Simulation summary

formula  space group  case  functional  formation energy [eV]
Al5CuO9  P321  neutral O-site vacancy (V_O), oxygen chemical potential at its upper limit  r2SCAN  2.56
Al59Mo10Ti11  P2/m  neutral Mo-site vacancy (V_Mo), molybdenum chemical potential at its upper limit  r2SCAN  0.15
Ra4HfZr2TaO12  P4/mmm  neutral O vacancy, O-rich  r2SCAN  7.09
YVO4  I41/amd  neutral V vacancy, V-rich  r2SCAN  13.72
W2Bi4TeO15  C2/c  neutral O-site vacancy (V_O), oxygen chemical potential at its upper limit  r2SCAN+U  1.74
Sm5Sr16K3SbAsS22  Cm  neutral S-site vacancy (V_S), sulfur chemical potential at its upper limit  r2SCAN+rVV10  5.19
Ni7Sr14O27  P321  neutral O-site vacancy (V_O), oxygen chemical potential at its upper limit  r2SCAN  1.59
Cd3Cs2S4  Ibam  neutral Cd-site vacancy (V_Cd), cadmium chemical potential at its upper limit  r2SCAN+rVV10  2.06
CuSr4SbTe3  P63/mmc  neutral Te-site vacancy (V_Te), tellurium chemical potential at its upper limit  r2SCAN+rVV10  4.55
TlSmSe2  R-3m  neutral Se vacancy, Se-rich  r2SCAN  4.26
MoNb7N12  Pm  neutral N-site vacancy (V_N), nitrogen chemical potential at its upper limit  r2SCAN  0.76
ZnCd6Hg2Te3Se6  Imm2  neutral Cd-site vacancy (V_Cd), cadmium chemical potential at its upper limit  r2SCAN+rVV10  2.79
Ag3NaO4  Pmmm  neutral O-site vacancy (V_O), oxygen chemical potential at its upper limit  r2SCAN  0.64
BiTlS2  P63/mmc  neutral Bi-site vacancy (V_Bi), bismuth chemical potential at its upper limit  r2SCAN  2.83
Ga4ZnNi4Co3  P-3m1  neutral Co-site vacancy (V_Co), cobalt chemical potential at its upper limit  r2SCAN  -0.07
Mo3Li2Se3S  P1  neutral Se-site vacancy (V_Se), selenium chemical potential at its upper limit  r2SCAN+rVV10  3.61
SnIrHo  P-62m  neutral Ho-site vacancy (V_Ho), holmium chemical potential at its upper limit  r2SCAN  4.14
PbBaTe2  R-3m  neutral Te-site vacancy (V_Te), tellurium chemical potential at its upper limit  r2SCAN+rVV10  3.34
AlZnMgAgTe4  I-4  neutral Te-site vacancy (V_Te), tellurium chemical potential at its upper limit  r2SCAN  2.93
MoTa8TiCu8Ag22Te36Se4  P-4  neutral Cu-site vacancy (V_Cu), copper chemical potential at its upper limit  r2SCAN+rVV10  0.89
InSc  Pm-3m  neutral Sc-site vacancy (V_Sc), scandium chemical potential at its upper limit  r2SCAN  0.70
VBe3N3  P-6m2  neutral N-site vacancy (v_N), nitrogen chemical potential at its upper limit  r2SCAN  3.47
ordered Mg0.5Cd0.5S  P-4m2  neutral Cd-site vacancy (V_Cd), cadmium chemical potential at its upper limit  r2SCAN  4.70
27R-SiC  -  neutral Si-site vacancy (V_Si), silicon chemical potential at its upper limit  r2SCAN  7.62